First-principles data

[DFT-r2SCAN] Ni9Pt3Fe4 in Cmmm, no. 65, neutral vacant Pt site (site 1 of 2), calculated in a cell of 32 atoms: average outward breathing displacement of the defect's nearest neighbours = -0.074 Å, maximum atomic displacement in the host lattice = 0.172 Å
[DFT-r2SCAN] B5PAs2Sb2 in Imm2, neutral Sb vacancy (site 1 of 2), 50-atom cell: average outward breathing displacement of the defect's nearest neighbours = -0.475 Å, maximum atomic displacement in the host lattice = 0.680 Å
[DFT-r2SCAN] AgCoBa2N in P4/mmm, no. 123, neutral vacant Ag site, calculated in a cell of 30 atoms: average outward breathing displacement of the defect's nearest neighbours = -0.019 Å, maximum atomic displacement in the host lattice = 0.070 Å
[DFT-r2SCAN] GaIrBaO6 in P312, no. 149, neutral vacant O site, calculated in a cell of 27 atoms: average outward breathing displacement of the defect's nearest neighbours = 0.289 Å, maximum atomic displacement in the host lattice = 0.457 Å
[DFT-r2SCAN] ordered Sn0.125Ge0.625Si0.25 in Pm, no. 6, neutral Ge on the Sn site, calculated in a cell of 32 atoms: average outward breathing displacement of the defect's nearest neighbours = -0.138 Å, maximum atomic displacement in the host lattice = 0.140 Å
[DFT-r2SCAN] Al2ZnNi2 in P4/mbm, no. 127, neutral Ni on the Zn site, calculated in a cell of 30 atoms: average outward breathing displacement of the defect's nearest neighbours = -0.064 Å, maximum atomic displacement in the host lattice = 0.132 Å
[DFT-r2SCAN] potassium hexahydridosilicate in P-3m1, no. 164, neutral vacant K site, calculated in a cell of 54 atoms: average outward breathing displacement of the defect's nearest neighbours = 0.074 Å, maximum atomic displacement in the host lattice = 0.178 Å
[DFT-PBEsol] UGeO4 in I41/a, neutral Ge-on-U antisite, 24-atom cell: average outward breathing displacement of the defect's nearest neighbours = 0.074 Å, maximum atomic displacement in the host lattice = 0.158 Å
[DFT-r2SCAN] BiLa4As2Te in P2/m, no. 10, neutral Bi on the Te site, calculated in a cell of 32 atoms: average outward breathing displacement of the defect's nearest neighbours = -0.020 Å, maximum atomic displacement in the host lattice = 0.021 Å
[DFT-r2SCAN] RuZr2Ge2 in P4/mbm, no. 127, neutral Zr on the Ru site, calculated in a cell of 30 atoms: average outward breathing displacement of the defect's nearest neighbours = 0.091 Å, maximum atomic displacement in the host lattice = 0.228 Å
[DFT-r2SCAN] Cd3HgZn3S7 in R3m, neutral S vacancy (site 3 of 7), 42-atom cell: average outward breathing displacement of the defect's nearest neighbours = -0.430 Å, maximum atomic displacement in the host lattice = 1.159 Å
[DFT-HSE06] Ca2RbCl5 in Immm, no. 71, neutral vacant Cl site (3-fold site), calculated in a cell of 32 atoms: average outward breathing displacement of the defect's nearest neighbours = -0.012 Å, maximum atomic displacement in the host lattice = 0.153 Å
[DFT-r2SCAN] BiPt2Sb in P-6m2, no. 187, neutral vacant Sb site, calculated in a cell of 32 atoms: average outward breathing displacement of the defect's nearest neighbours = 0.127 Å, maximum atomic displacement in the host lattice = 0.161 Å
[DFT-r2SCAN] GaCu3La2 in Fmmm, no. 69, neutral La on the Ga site, calculated in a cell of 36 atoms: average outward breathing displacement of the defect's nearest neighbours = 0.245 Å, maximum atomic displacement in the host lattice = 0.278 Å
[r²SCAN+rVV10] SnMo2TaS8 in P-6m2, no. 187, neutral vacant S site (site 4 of 4), calculated in a cell of 36 atoms: average outward breathing displacement of the defect's nearest neighbours = 0.214 Å, maximum atomic displacement in the host lattice = 0.565 Å
[DFT-PBEsol] SnGe6 in P-1, no. 2, neutral vacant Sn site, calculated in a cell of 28 atoms: average outward breathing displacement of the defect's nearest neighbours = -0.575 Å, maximum atomic displacement in the host lattice = 1.038 Å
[DFT-r2SCAN] Zn2Ba2AsSbF2 in P4mm, no. 99, neutral vacant Zn site, calculated in a cell of 32 atoms: average outward breathing displacement of the defect's nearest neighbours = -0.087 Å, maximum atomic displacement in the host lattice = 0.180 Å
[DFT-r2SCAN] HfTi5N6 in P4/mmm, neutral N vacancy (site 3 of 4), 48-atom cell: average outward breathing displacement of the defect's nearest neighbours = 0.070 Å, maximum atomic displacement in the host lattice = 0.078 Å
[DFT-r2SCAN] BiRh3Mg3 in R-3m, no. 166, neutral vacant Bi site, calculated in a cell of 28 atoms: average outward breathing displacement of the defect's nearest neighbours = 0.037 Å, maximum atomic displacement in the host lattice = 0.190 Å
[DFT-r2SCAN] SnYMg2N in P4/mmm, no. 123, neutral Mg on the Y site, calculated in a cell of 30 atoms: average outward breathing displacement of the defect's nearest neighbours = -0.089 Å, maximum atomic displacement in the host lattice = 0.094 Å
[DFT-r2SCAN] Al3Cu2Ag3 in P3m1, no. 156, neutral vacant Cu site (next to 3 Ag and 9 Cu), calculated in a cell of 32 atoms: average outward breathing displacement of the defect's nearest neighbours = -0.030 Å, maximum atomic displacement in the host lattice = 0.074 Å
[DFT-r2SCAN] Hf4AuSnN2 in P-6m2, neutral Sn vacancy, 32-atom cell: average outward breathing displacement of the defect's nearest neighbours = -0.019 Å, maximum atomic displacement in the host lattice = 0.089 Å
[DFT-r2SCAN] ZrNi2Zn3 in P6/mmm, neutral Ni-on-Zn antisite, 36-atom cell: average outward breathing displacement of the defect's nearest neighbours = -0.035 Å, maximum atomic displacement in the host lattice = 0.065 Å
[DFT-r2SCAN] InCo2Sc in P4/mmm, no. 123, neutral vacant In site, calculated in a cell of 32 atoms: average outward breathing displacement of the defect's nearest neighbours = -0.040 Å, maximum atomic displacement in the host lattice = 0.138 Å